As3 N4 O4 Sb1 (P1, No. 1) by HSE => excess enthalpy over a mechanical mixture of Cc SbNO and Cc AsNO 1.837 meV/atom